Formula & System & Functional & Remark & Hole capture barrier from Marcus theory (initial charge state 0) [eV] \\
\hline
bixbyite diindium trioxide & defect pair of an indium vacancy and a zinc-for-indium substitution (VIn–ZnIn), In sites with 6 O ligands, mean bond length 2.18 Å, and 6 O ligands, mean bond length 2.19 Å, net spin moment 3 μB when the charge is +1 and 2 μB when it is 0 & HISS & the same atoms are lower as another defect; the spin is unsure; the host also self-traps holes; such barriers missed their lab check, and real ones can be far lower & 0.00 \\